Simulation summary

At the HSE06 level, interstitial Mn in diamond cubic Si (Fd-3m) (charge +2, spin 5/2, about Td symmetry, nucleus: Si with 4 Si at 2.35 to 2.36 Å, 5.96 Å from the atom with the most spin, mean of 12 alike) (remark: the isotropic part lacks core polarization) shows an A_iso(²⁹Si) of -0.39 MHz and a ²⁹Si anisotropic hyperfine parameter b (with A∥ = a + 2b) of -0.17 MHz.